DFT results

YNbCoAu (space group Amm2), +1.5% uniaxial strain along [001] by AM05 -> theoretical energy gap 0.00 eV
HfO8Si3 (space group No. 65) by GW (G₀W₀@PBEsol) -> theoretical energy gap 5.60 eV